Simulation summary

When atomic H (one atom) on free-standing graphene with a single-ring hexavacancy lined by 6 O atoms in place of its rim carbons is calculated with RPBE-D3(0) on r²SCAN+rVV10 geometries (remark: barely checked against measurements), the binding energy (at its deepest site, against the free atom, positive if bound) is 1.46 eV, the energy relative to ½ H2 (at its deepest site) is 0.82 eV and the energy relative to an adatom on the pristine sheet (at its deepest site) is -0.63 eV.
When polar orthorhombic (Pca21) Hf0.5Zr0.5O2 with N on 3.12% of the anion sites and F on 3.12% of the anion sites (stress-free, one quasi-random Hf16Zr16O60N2F2 cell, uniform polarization reversal with the polar and spacer layers swapping roles) is calculated with DFT-LDA (remark: the same calculation in r2SCAN+rVV10 missed its lab check; real films switch at far lower fields), the intrinsic coercive field from the path's steepest slope (forward) is 14.7 MV/cm and the intrinsic coercive field from the path's steepest slope (backward) is 7.2 MV/cm.
We ran ωB97X-D3(BJ) on the gas-phase Rh(C2H4)2(acac) + GeH4 oxidative addition yielding RhH(C2H4)2(GeH3)(acac) (acac: acetylacetonate) and found that its activation entropy at 298 K and 1 bar (from separated reactants, singlet path) is -147.2 J/(mol K) and its zero-point contribution to the activation enthalpy (from separated reactants, singlet path) is 5.9 kJ/mol.
We ran ωB97M-V/SMD//B3LYP-D4 on the wet-etch step in which aqueous OH⁻ breaks the Ti-O bond of the TiO2 cluster model TiF3-OTi(OH)3 (3 extra explicit H2O, [etchant] = 1 M, hydrolysis pathway) (remark: this method missed its lab check; no saddle was found, so a constrained structure stands in for it; includes the metal's uptake of water; the metal may hold too few waters; forms with a further bridge, which can be much lower, were left out) and found that its electronic energy of the transition state relative to the separated reactants (Ti-O breaks) is -154.4 kJ/mol.
We ran PBEsol ΔSCF on r²SCAN+rVV10 geometries on a Si atom (bonded to 2 Cl, and to O of the surface) of intact adsorbed SiCl2 on alpha-quartz SiO2(0001) bearing 9.7 geminal silanol groups per square nanometer (surface coverage 0.70 nm⁻²) (remark: not checked against measurements) and found that its core-level Si 2p3/2 binding-energy shift (relative to Si bonded to 2 Cl in gaseous SiCl2) is -1.61 eV.
We ran HSE06 hybrid DFT on substitutional C on the Si site near the SiO2/4H-SiC(1-100) interface (at a depth of 5.8 Å in amorphous SiO2 from interface 1, 4-fold coordinated by O) (remark: one site in one model; includes a wider rearrangement of the stack; not converged with the cell's size; its depth differs with its charge; this method missed its lab check) and found that its transition level above valence band of 4H-SiC (+1/0) is 0.01 eV, its transition level below conduction band of 4H-SiC (+1/0) is 3.13 eV, its transition level above valence band of amorphous SiO2 (+1/0) is 2.31 eV and its transition level below conduction band of amorphous SiO2 (+1/0) is 5.16 eV.
We ran G0W0@ωB97X-D3(BJ)//ωB97X-D3(BJ) on gaseous BMe2(iPr) (name: isopropyldimethylborane) and found that its binding energy of occupied level 7 (counted from the highest, with levels of like energy grouped) is 14.5 eV, its binding energy of occupied level 8 (counted from the highest, with levels of like energy grouped) is 14.8 eV, its binding energy of occupied level 9 (counted from the highest, with levels of like energy grouped) is 15.3 eV, its binding energy of occupied level 10 (counted from the highest, with levels of like energy grouped) is 16.0 eV and its binding energy of occupied level 11 (counted from the highest, with levels of like energy grouped) is 19.3 eV.
We ran BEEF-vdW on rev-vdW-DF2 geometries on an ordered monolayer of the alkyne C8H6 (R-C≡CH → RCC* + ½ H2, R = phenyl) on pristine (110) face of NiAl (4.33 molecules/nm², 2 per cell) (remark: this kind of calculation missed its lab check; such changes were mostly too negative) and found that its change in work function on coating is -1.52 eV.
We ran r²SCAN ΔSCF on r²SCAN+rVV10 geometries on an I atom (bonded to Ti, and to 2 Ni of the surface) of intact adsorbed TiI4 on bare NiSi(010), in the setting Pnma, whose b is the shortest axis (coverage 0.89 per nm²) (remark: its lab check passed, but had no case like this; the thin slab distorts; the surface is metastable, as it has a lower form; partly dissociated, with a bond stretched by over 18%; at best metastable, as a reacted form is lower) and found that its core-level I 3d5/2 binding energy (from the Fermi level, calibrated to one measured line) is 619.49 eV.
When an O vacancy with added NH near the interface of amorphous ZrO2 on amorphous Al2O3 (0.1 Å into the amorphous Al2O3 from interface 1) is calculated with HSE06 hybrid DFT (remark: one site in one model), the net spin moment (charge state +1) is 1 μB and the largest Hirshfeld spin of one atom, on N (charge state +1) is 0.74 μB.
When wurtzite ZnO with a pair of Mg atoms on Zn sites at the 180° domain wall on (21-30) (array of kinks spaced 2.5 cells apart on an IDB*, wall moves as the kinks move, defect of charge 0 with its members at (0.333, 0.667, 0) and (-0.667, -0.333, 0) of the non-polar parent cell, wall area 89 Å²/defect) is calculated with HSE06 on r²SCAN+rVV10 geometries (remark: not checked against measurements), the highest overall climb for the wall to pass the defect (easier direction) is 0.511 eV, the highest overall climb for the wall to pass the defect (harder direction) is 0.511 eV and the barrier for the same area of wall without the defect is 0.486 eV.
We ran harmonic transition-state theory on RPBE//rev-vdW-DF2 on the reaction Co(tmeda)(C2H5)Cl* → Co(tmeda)Cl* + C2H5* on Co(0001) (tmeda: tetramethylethylenediamine) (remark: the path may rise further; the barrier may be far too high, as the path may not begin at the reactant's lowest pose; only an estimate, as no saddle converged) and found that its log10 of the forward rate constant in s⁻¹ (200 °C) is -5.4, its log10 of the forward rate constant in s⁻¹ (300 °C) is -2.5 and its log10 of the forward rate constant in s⁻¹ (400 °C) is -0.4.
We ran HSE06 hybrid DFT on a complex of a Cl substitutional on C and a vanadium substitutional on Si in 4H-SiC (4H polytype, charge +1, spin 3/2, on the quasi-cubic site of C and the quasi-cubic site of Si, about Cs symmetry, nucleus: Si with 4 C at 1.85 to 1.93 Å, 2.7 Å from the atom with the most spin, mean of 2 alike) (remark: the isotropic part lacks core polarization) and found that its isotropic ²⁹Si hyperfine coupling a is -12.1 MHz and its axial ²⁹Si hyperfine coupling b (A∥ = a + 2b) is -0.57 MHz.
We ran r²SCAN ΔSCF on an In atom (neighbours O at 2.11, 2.11, 2.14, 2.15 and 2.28 Å; nearest metal Zn at 3.05 Å; 2.43 Å from the defect) at an O vacancy (charge +2; the missing O was bonded to 2 In and 2 Zn; nearest metals In at 2.4 Å, In at 2.4 Å, Zn at 2.5 Å, Zn at 2.5 Å and Zn at 2.8 Å) in a-InZnO (In:Zn = 1:2) (remark: not checked against measurements; a learned potential made the glass; includes a lasting rearrangement of the glass; without the cell's charged background, about 0.2 eV higher per unit of positive charge) and found that its core-level In 3d binding-energy shift (relative to its element's mean in the defect-free film) is 0.35 eV.
When Cl_{i} in HfC [Fm-3m] (alternative low-energy site, Cl kicks out a host C atom and occupies its site, coordinated by 6 Hf and 6 C, 0.04 Å from the nearest ideal C position, with host C displaced off-lattice) is calculated with PBEsol on rescaled r²SCAN geometries (remark: not checked against measurements), the relative energy (above r2SCAN's most stable site, which has Cl next to 6 Hf and 2 C, host C displaced off the lattice sites; without zero-point energy) is -0.15 eV.
We ran HSE06 hybrid DFT on Ag_{Hf} in ordered Hf0.5Zr0.5O2 [Pc] (M_tot = 1 μ_B at q = -2, M_tot = 0 μ_B at q = -3) and found that its transition level above valence band (-2/-3) is 2.77 eV and its transition level below conduction band (-2/-3) is 2.85 eV.